{"compound": "amorphous In-Ga-Zn oxide (In:Ga:Zn = 5:1:6)", "system": "Zn atom (neighbours O at 1.93, 1.98, 2.01, 2.22 and 2.37 Å; nearest metal Zn at 3.03 Å; 3.54 Å from the defect) at interstitial H (charge 0; as H on metal; nearest metals Zn at 1.6 Å, Zn at 1.8 Å, Zn at 2.4 Å, Zn at 3.2 Å and Zn at 3.3 Å)", "method": "LAK on r²SCAN geometries", "remark": "a learned potential made the glass; the structure isn't a minimum in HSE06; this form is never the stable one in HSE06", "local s spin magnetization inside the PAW sphere [electrons]": -0.003, "atomic p spin population (PAW sphere) [electrons]": -0.001, "local d spin magnetization in the PAW sphere [electrons]": 0.010}
{"compound": "a-Al2O3 (7.2 OH/nm²)", "system": "reaction [C4H9O3P]H* + Ru(EtCp)2 → [C4H9O3P]Ru(EtCp)* + EtCpH (Ru(EtCp)2 = bis(ethylcyclopentadienyl)ruthenium) at a full inhibitor layer of butylphosphonic acid (bound by BuPO3H2 + OH* → PC4H10O3* + H2O; 5.4 per nm²), less one molecule per cell,, 1.11 nm² supercell, gas pressure 10 Pa", "method": "transition-state theory on rev-vdW-DF2//r²SCAN+rVV10", "remark": "not checked against measurements; one patch of a glass that a learned potential made; the reference layer relaxed to a lower form; the slab has a lower form; with estimated vibrations", "Arrhenius activation energy of the surface reaction starting from the adsorbed state at 250 °C [eV]": 2.23, "log10(k/s⁻¹) from the adsorbed state at 250 °C": -9.6, "decadic logarithm of the reverse reaction rate constant, k in s⁻¹, at 250 °C": 5.6, "Ea for desorption of the gaseous product (Arrhenius, 250 °C) [eV]": 0.64, "common logarithm of k_des in s⁻¹ for the volatile product at 250 °C": 10.8, "log10 of the reactive sticking coefficient at 250 °C": -21.8}
{"compound": "gas-phase reaction ZrCl3(NHEt) → ZrHCl3 + HN=CHMe", "method": "transition-state theory on CCSD(T)//PBE0-D3(BJ)", "remark": "not checked against measurements; the saddle lies below the separated products", "log10 of the high-pressure-limit rate constant in s⁻¹ at 200 °C": -6.2, "log10 of the high-pressure-limit rate constant in s⁻¹ at 300 °C": -2.4, "log10 of the high-pressure-limit rate constant in s⁻¹ at 400 °C": -0.1}
{"compound": "TiO2 (rutile)", "system": "film orientation: (101), biaxial strain: -0.5%, SG: P21/c", "method": "HSE06 on r²SCAN+rVV10 geometries", "remark": "not checked against measurements", "calculated VBM–CBM gap [eV]": 3.4}
{"compound": "amorphous In-Ga-Zn oxide (In:Ga:Zn = 2:1:1)", "system": "O atom (bonded to 2 In and 1 Ga; 2.65 Å from the defect) at an O vacancy holding two H (charge 0; as two H on metals; the missing O was bonded to 3 In and 1 Zn; nearest metals In at 2.0 Å, In at 2.2 Å, In at 2.3 Å, Zn at 3.1 Å and Ga at 3.6 Å)", "method": "HSE06 on r²SCAN geometries", "remark": "such values missed their lab check; a learned potential made the glass", "¹⁷O C_Q [MHz]": 5.20}
{"compound": "substitutional N on the O site in amorphous In-Ga-O (In:Ga = 1:1)", "system": "O site originally coordinated by two Ga at 1.84 and 1.84 Å and one In at 2.18 Å", "method": "hybrid DFT (HSE06)", "remark": "a learned potential made the glass; not checked against measurements, and a related check on crystals missed; one site in one model; includes a lasting rearrangement of the glass", "(+/-) CTL above the VBM [eV]": 2.44}
{"compound": "adsorbed CH3NHCH2 on Al/Co-terminated CoAl(110)", "method": "r²SCAN+rVV10//rev-vdW-DF2", "remark": "the same calculation in rev-vdW-DF2 missed its lab check; the slab's lower magnetic state isn't used", "formation energy referenced to gas-phase CH4, NH3 and H2 [eV]": 1.25}
{"compound": "F⁻ attack on Si(OH)3-Cl in water with cleavage of the Si–Cl bond", "system": "3 added explicit waters, c(etchant) = 1 mol/L, direct no-adduct path instead of the lowest path located", "method": "DLPNO-CCSD(T)/CBS//B3LYP-D4 plus ωB97M-V/SMD solvation", "remark": "this method missed its lab check", "overall free-energy barrier ΔG‡ (25 °C, largest climb from the reactants or any earlier minimum) [kJ mol⁻¹]": 33.9}